Computed values

Crystal	System	Theory	Remark	E_seg vs. substitutional solute in bulk CuAl2 (E_seg < 0: segregation favored) [eV]
S in place of Cu at the Σ = 5 (310) symmetric tilt grain boundary (tilt axis [001]) in θ-CuAl2	substitutional at a Cu site 2.6 Å from the GB plane, one solute per 0.91 nm²	r2SCAN meta-GGA	not checked against measurements; the solute relaxes over 1 Å off that site	-0.09